Task: estimate the RPBE-D3//r²SCAN+rVV10 result for HfCl4 adsorbate on a clean amorphous HfO2 substrate (not dissociated, surface concentration 0.84E14 cm-2) (remark: not checked against measurements; partly dissociated, with a bond stretched by over 18%; one small patch, and a learned potential made the glass; at best metastable, as a reacted form is lower in r2SCAN+rVV10).
Answer: energy of adsorption, negative when adsorption is favorable -2.88 eV

Q: What does HSE06-D3//r²SCAN+rVV10 give for ethylenediamine adsorbed on α-cristobalite SiO2(101) with 4.9 single silanols per nm² (not dissociated, surface concentration 0.61E14 cm-2) (remark: the same calculation in r2SCAN+rVV10 missed its lab check)?
A: The energy of adsorption, negative when adsorption is favorable is -1.13 eV.

Task: estimate the vdW-DF2 result for TiF4 on the TiN(111) surface passivated by a complete layer of NH where the next N layer would be (not dissociated, surface concentration 1.08E14 cm-2) (remark: not checked against measurements; an idealized termination).
Answer: energy of adsorption, negative when adsorption is favorable -0.31 eV

Task: estimate the RPBE//rev-vdW-DF2 result for cymene adsorbed on Ru(10-15) (cymene: p-cymene) (remark: the same calculation in rev-vdW-DF2 missed its lab check).
Answer: E_ad (negative = bound) -0.64 eV and E_form using CH4 gas and H2 gas as references 9.36 eV

Task: estimate the optB88-vdW//rev-vdW-DF2 result for MoO2Cl2 adsorbed on CH3-precovered Mo(110) with 7.1 CH3 per nm² (in-plane cell area 1.12 nm²) (remark: the same calculation in rev-vdW-DF2 missed its lab check on clean surfaces).
Answer: E_ad (negative = bound) -2.77 eV

Task: estimate the r²SCAN+rVV10 result for CoCp2 adsorbed on bare α-Al2O3(0001) (not dissociated, surface concentration 0.73E14 cm-2) (remark: not checked against measurements; partly dissociated, with a bond stretched by over 18%; a dense layer's value rather than a lone molecule's).
Answer: energy of adsorption, negative when adsorption is favorable -1.51 eV

Q: What does r²SCAN+rVV10 give for HNEtMe adsorbed on bare Si(100), with buckled dimers (p(2×2)) (not dissociated, surface concentration 0.85E14 cm-2) (remark: this method missed its lab check)?
A: The energy of adsorption, negative when adsorption is favorable is -2.06 eV.

Task: estimate the RPA+rSE@PBEsol//r²SCAN+rVV10 result for acetylacetone (enol) adsorbed on bare anatase TiO2(101) (not dissociated, surface concentration 0.86E14 cm-2) (remark: this method missed its lab check).
Answer: energy of adsorption, negative when adsorption is favorable -1.48 eV

Q: What does ωB97M-V//r²SCAN+rVV10 give for SF6 on β-Si3N4(0001) (6.0 F/nm², 6.0 NH/nm²) (not dissociated, surface concentration 0.67E14 cm-2) (remark: not checked against measurements)?
A: The energy of adsorption, negative when adsorption is favorable is -0.30 eV.

Q: What does RPBE-D3//r²SCAN+rVV10 give for AlMe3 adsorbed on bare InAs(110) (coverage 0.64 per nm², intact) (remark: the same calculation in r2SCAN+rVV10 missed its lab check; counts from the monomer, though the vapour can be largely dimers)?
A: The energy of adsorption, negative when adsorption is favorable is -0.97 eV.

Q: What does vdW-DF2 give for SiH4(ads) on clean Cu(110) (not dissociated, surface concentration 0.93E14 cm-2) (remark: the same calculation in r2SCAN+rVV10 missed its lab check; at best metastable, as a reacted form is lower in r2SCAN+rVV10)?
A: The energy of adsorption, negative when adsorption is favorable is -0.20 eV.

Q: What does vdW-DF2 give for GaMe3 adsorbed on W(110), with half a layer of O in threefold hollows (2×1) (coverage 0.88 per nm², intact) (remark: not checked against measurements; at best metastable, as a reacted form is lower in r2SCAN+rVV10)?
A: The energy of adsorption, negative when adsorption is favorable is -0.62 eV.

Q: What does RPBE-D3//r²SCAN+rVV10 give for Hf(NEtMe)4 adsorbed on Ge(100)-(2×1), with one H on each dimer atom (not dissociated, surface concentration 0.39E14 cm-2) (remark: not checked against measurements)?
A: The energy of adsorption, negative when adsorption is favorable is -0.69 eV.

Q: What does r²SCAN+rVV10//rev-vdW-DF2 give for HN(CH3)2 adsorbed on Si-terminated CoSi2(111) (remark: the same calculation in rev-vdW-DF2 missed its lab check)?
A: The E_ad (negative = bound) is -1.45 eV and the ΔE_f (vs. CH4(g), NH3(g), H2(g)) is 0.67 eV.